Computed values

NbOCl2 in C2; r2SCAN; computed Kane energy at the minimum direct band gap 0.00 eV
AgTiO(AsO4) in P21/c; r2SCAN; computed Kane energy at the minimum direct band gap 0.03 eV
In3SnPSe3 in P3m1; r2SCAN; computed Kane energy at the minimum direct band gap 3.03 eV
BaS2 in I4/mcm, gap: HSE06, wavelength: 589, thickness: 500; r2SCAN; computed Kane energy at the minimum direct band gap 0.00 eV
Be3AsP in Cc; r²SCAN+rVV10; computed Kane energy at the minimum direct band gap 0.01 eV
RbMoAsO6 in Ima2; r2SCAN; computed Kane energy at the minimum direct band gap 0.28 eV
CdTc2O7S in P3m1; r2SCAN; computed Kane energy at the minimum direct band gap 0.04 eV
Cd2P2Se6 in R-3; r²SCAN+rVV10; computed Kane energy at the minimum direct band gap 0.00 eV